According to DFT-r2SCAN, Ta₅Ge₂As(213) [I4/mcm] has a surface energy of 1.70 J/m².
According to DFT-r2SCAN, the (203) surface of Sr2CuGaO3S [P4/nmm] has a surface energy of 0.90 J/m².
According to DFT-r2SCAN, ordered Nb₃In₀.₅Al₀.₅(210) [Pm-3] has a surface energy of 2.03 J/m².
According to DFT-r2SCAN, CaCu5-type Fe₅Th(11-20) has a surface energy of 2.01 J/m².